Q: What does DFT-HSE06 give for marcasite-type sodium superoxide?
A: The sizes of the largest moments within atomic spheres (O) is 0.31 μB.